Calculated properties

unmodified iridium (111), ordered monolayer of the phosphonic acid C7H9O3P (R-PO(OH)2 → RPO3H* + ½ H2, R = benzyl), 4.49 molecules per nm², 2 per cell by rev-vdW-DF2 (remark: not checked against measurements; a thicker slab probably binds a little more strongly) => reaction energy per molecule (from the uncoated surface and the gas, negative if favourable) -1.50 eV, reaction energy per area (from the uncoated surface and the gas, negative if favourable) -6.7 eV/nm²